According to HSE06-D3(BJ)//r2SCAN+rVV10, the reaction AlMe2(OiPr) → AlMe(OiPr)* + Me* (AlMe2(OiPr) = isopropoxodimethylaluminium) on amorphous HfO2 with 6.7 OH per nm² (1.19 nm² cell) (remark: r2SCAN+rVV10 missed its lab check on barriers; one patch of a glass that a learned potential made) has a transition-state energy referenced to the reactants at infinite separation of -1.98 eV.
According to r2SCAN on r2SCAN+rVV10 geometries, the reaction Si-N + H2 → Si-H + H-N of one molecule with one Si-N bond in amorphous Si52N56H16 (a model of Si-rich SiN:H at 13 at.% H concentration) (local geometry of one bond selected for a low transition state: length 1.85 Å, Si–N–Si angles involving it 110° and 131°, 4 N nearest neighbours at the attacked Si, 3 Si at the leaving N) (remark: barely checked against measurements; the glass is a bond-switching model; probably about 0.2 eV too low, to judge by coupled cluster on molecules) has a ΔE‡ (relative to the separated gas molecule and glass) of 1.30 eV and a barrier height from the molecule's lowest-energy configuration adjacent to the bond of 1.31 eV.
According to r2SCAN+rVV10, the reaction [C11H19O2]* + Ru(EtCp)2 → EtCp* + [C11H19O2]Ru(EtCp)* (Ru(EtCp)2 = bis(ethylcyclopentadienyl)ruthenium) at a full inhibitor layer of 2,2,6,6-tetramethyl-3,5-heptanedione (enol) (bound by Hthd → C11H19O2* + ½ H2; 1.9 per nm²) on pristine Ru(0001) (1.57 nm² of surface per supercell) (remark: not checked against measurements; from a constrained structure, not a true saddle) has a transition-state energy referenced to the reactants at infinite separation of 5.84 eV and an activation energy from the adsorbed state of 6.49 eV.
At the ωB97M-V//r2SCAN+rVV10 level, the reaction O-H* + Ru(tmm)(CO)3 → O-Ru(CO)3(tmm·H)* (Ru(tmm)(CO)3 = tricarbonyl(trimethylenemethane)ruthenium) at a full inhibitor layer of aniline (bound by aniline + OH* → C6H6N* + H2O; 2.3 per nm²) on hydroxylated monoclinic ZrO2(-111) facet bearing 4.5 bridging OH groups per square nanometer (1.33 nm² of surface per supercell) (remark: not checked against measurements; from a constrained structure, not a true saddle; the true top may be higher) shows a transition-state energy referenced to the reactants at infinite separation of 1.10 eV, an activation energy from the adsorbed state of 2.02 eV and a transition-state energy difference between the inhibited and uninhibited surfaces (inhibited − uninhibited, each at its best site) of 0.66 eV.